## Pt3GeS4 [Pmm2]
GGA-PBEsol results
remark: without LO-TO splitting
ω_max(Γ): 364 cm-1